Ga3PAs2 (space group C2221), neutral P-on-As antisite (site 2 of 2), 24-atom cell | HISS | computed widest band gap in the vicinity of the Fermi level 2.245 eV | computed gap between the highest occupied and lowest unoccupied levels 2.245 eV
B8 AlP, Al-site Mg (Mg_Al), substitution level 1/18 | PBEsol | electronic DOS in a window of about ±0.4 eV centered on the Fermi energy 0.264 states/eV per atom
hexagonal Ti2PtAl3 (space group P6_3/mmc) | EAM (force field) (remark: doubtful: it relaxed to a cell whose proportions differ from the given one's by over 8%) | cell volume per atom 16.6 Å³/atom
orthorhombic Ag2PO4 (space group Fddd), P-site As (As_P), substitution level 1/6 | HSE06 | electronic DOS in a window of about ±0.4 eV centered on the Fermi energy 0.280 states/eV per atom